Calculated properties

compound	space group	case	functional	remark	result
ordered Mg0.5Zn0.5O	R-3m, #166	biaxially strained by -2.4% in the (0001) plane	CHGNet 0.3.0 (machine-learned potential)	-	E_strained − E_unstrained 10.51 meV atom⁻¹; half-trace of the in-plane stress tensor (compression negative) -7.483 GPa
Ba2TiSnO6	P4/mmm, #123	(100) biaxial strain, ε∥ = +2%, ε⊥ = 0	PBEsol	-	E_strained − E_unstrained 12.47 meV atom⁻¹; half-trace of the in-plane stress tensor (compression negative) 7.142 GPa
Nb2WVO8	C2/m	-0.8% biaxial strain in the (100) plane	MACE-MPA-0 (machine-learned potential)	not the ground state; doubtful: it relaxed to a cell whose proportions differ from the given one's by over 8%	E_strained − E_unstrained 0.891 meV atom⁻¹; half-trace of the in-plane stress tensor (compression negative) -1.465 GPa
hcp Pt	P63/mmc	+4.5% biaxial strain in the (0001) plane	EAM (force field)	-	E_strained − E_unstrained 44.21 meV atom⁻¹; half-trace of the in-plane stress tensor (compression negative) 9.856 GPa
WMo3S8	Cm	+1% uniaxial strain along [010]	PBE+D3(BJ)	-	E_strained − E_unstrained 1.102 meV atom⁻¹; uniaxial stress σ (positive in tension) 2.131 GPa
zinc-blende AlP	F-43m	+2.25% shear strain between [110] and [001]	PET-OMat-S (machine-learned potential)	-	E_strained − E_unstrained 2.142 meV atom⁻¹; shear stress τ 1.411 GPa
cristobalite-type boron phosphate	I-4, #82	uniaxially strained by -0.5% along [100]	PBE+D3(BJ)	-	E_strained − E_unstrained 0.087 meV atom⁻¹; uniaxial stress σ (positive in tension) -0.563 GPa
Sr4Ti3O10	I4/mmm	+1.6% uniaxial strain along [100], other dimensions held	PBEsol	-	E_strained − E_unstrained 2.651 meV atom⁻¹; uniaxial stress σ (positive in tension) 4.497 GPa
Sn3SeTe2	C2/m	+0.8% uniaxial strain along [010]	PBEsol	-	E_strained − E_unstrained 0.309 meV atom⁻¹; uniaxial stress σ (positive in tension) 0.424 GPa
h-boron nitride	P63/mmc, #194	+1.5% [1-100] uniaxial strain, lateral dimensions fixed	rev-vdW-DF2	-	E_strained − E_unstrained 5.284 meV atom⁻¹; uniaxial stress σ (positive in tension) 12.79 GPa
ordered Hf0.75Zr0.25O2	Pmm2, #25	uniaxially strained by +2% along [010]	PBE	-	E_strained − E_unstrained 2.824 meV atom⁻¹; uniaxial stress σ (positive in tension) 4.105 GPa
Ag2In	Pmm2, #25	biaxially strained by -1.2% in the (100) plane	PET-OMAD-S (machine-learned potential)	-	E_strained − E_unstrained 1.606 meV atom⁻¹; half-trace of the in-plane stress tensor (compression negative) -1.091 GPa
TlInP2	R3m, #160	biaxially strained by -2% in the (11-20) plane	MACE-MPA-0+D3(BJ) (machine-learned potential)	-	E_strained − E_unstrained 6.337 meV atom⁻¹; half-trace of the in-plane stress tensor (compression negative) -1.885 GPa
InI (indium(I) iodide)	-	nanosheet, -1.6% equibiaxial in-plane strain	PET-OMAD-S (machine-learned potential)	-	E_strained − E_unstrained 2.896 meV atom⁻¹; avg. in-plane σ2D (tension > 0) -0.523 N/m
ordered Cd0.5Zn0.5Se0.5Te0.5	R3m, #160	biaxially strained by +1.2% in the (10-10) plane	r2SCAN	-	E_strained − E_unstrained 2.070 meV atom⁻¹; half-trace of the in-plane stress tensor (compression negative) 0.957 GPa
zincblende cadmium telluride	F-43m, #216	uniaxially strained by +2.4% along [001]	AM05	-	E_strained − E_unstrained 1.499 meV atom⁻¹; uniaxial stress σ (positive in tension) 0.639 GPa